DFT results

formula	symmetry	functional	energy of formation [eV per atom]
BLi4N5	P4/mmm, No. 123	DFT (r2SCAN)	-0.61
AlNa3P2	Ibam, No. 72	HSEsol	-0.58